SCAN run on Cr1 Fe1 Tl1 Zn1 (space group P4mm) (remark: not the ground state) finished: magnetic moment per atom = 1.6 Bohr magnetons per atom